Computed values

clean W(110) surface, reaction [C5H4N]* + Hf(OtBu)4 → OtBu* + [C5H4N]Hf(OtBu)3* (Hf(OtBu)4 = tetrakis(tert-butoxo)hafnium) at a full inhibitor layer of pyridine (bound by pyridine → C5H4N* + ½ H2; 4.7 per nm²), 1.48 nm² surface unit cell, gas-phase pressure of 10 Pa / transition-state theory on rev-vdW-DF2//r²SCAN+rVV10 (remark: not checked against measurements; from a constrained structure, not a true saddle; the final products' energy is unknown; with estimated vibrations) / log10 of the net rate per site in s⁻¹, ignoring competing reactions (150 °C) -95.9 / log10 of the net rate per site in s⁻¹, ignoring competing reactions (250 °C) -79.0 / log10 of the net rate per site in s⁻¹, ignoring competing reactions (350 °C) -67.5
amorphous InGaO_x (In/Ga = 1/1), O atom (bonded to 3 In and 1 Ga; 3.60 Å from the defect) at interstitial H (charge +1; as a hydroxyl; nearest metals In at 2.6 Å, In at 2.7 Å, In at 2.7 Å, In at 3.0 Å and Ga at 3.0 Å) / r2SCAN meta-GGA (remark: not checked against measurements; a learned potential made the glass; includes a lasting rearrangement of the glass; without the cell's charged background, about 0.2 eV higher per unit of positive charge; with the core hole its sign may differ) / initial-state O 1s binding-energy shift (relative to its element's mean in the defect-free film) -0.23 eV / initial-state O 1s binding-energy shift (relative to the same atom without the defect) -0.04 eV